r2SCAN run on orthorhombic CrMgO4 [Cmcm] finished: calculated density = 3.23 g cm⁻³, energy above the lowest-energy combination of other phases = -81 meV per atom, energy of cohesion = 5.02 eV/atom
r2SCAN+rVV10 run on orthorhombic HfPbS3 [Pnma] finished: calculated density = 6.82 g cm⁻³, energy above the lowest-energy combination of other phases = -17 meV per atom, energy of cohesion = 5.17 eV/atom [lab value: density = 6.84 g/cm³ (orthorhombic, X-ray density)]